Calculated properties

[DFT (r2SCAN)] LaHg3 [P63/mmc, No. 194]: field gradient Vzz (La) = 2.44 ×10²¹ V/m², field gradient's asymmetry (La) = 0.00, quadrupole coupling size (La) = 12.2 MHz, highest NQR line (La) = 2.60 MHz